## wurtzite GaN, +1% equibiaxial strain in (10-10)
GGA-PBEsol results
min. optical phonon freq. at Γ (imag. as negative): 135.8 cm^-1
average high-frequency dielectric constant: 5.952
mean long-wavelength refractive index: 2.440
measured: unstrained GaN (P63mc): electronic permittivity 5.5, refractive index 2.6 (at 400 nm)